1. gallium monoarsenide, B_Ga-Vac_As, charge 0, spin 1/2, about Cs symmetry, nucleus: As with 4 Ga at 2.44 to 2.50 Å, 6.59 Å from the atom with the most spin, mean of 2 alike: PBEsol on HSE06 geometries (remark: this charge is never the stable one; the isotropic part lacks core polarization; in a test radical the isotropic part was over 25% off the all-electron value) A_iso(⁷⁵As) 65.1 MHz, axial component T of the As-75 hyperfine tensor (A∥ = a_iso + 2T) 1.39 MHz